Within r2SCAN on HSE06 geometries, N on O's site next to interstitial H in MgO in Fm-3m (charge -1, spin 1/2, about Cs symmetry, nucleus: Mg with 1 H at 1.87 Å and 6 O at 2.07 to 2.19 Å, 1.87 Å from the atom with the most spin) (remark: this charge is never the stable one) is found to have an e²qQ/h for ²⁵Mg of -1.92 MHz and a spin density integrated over the atom's Voronoi cell of -0.001 electrons.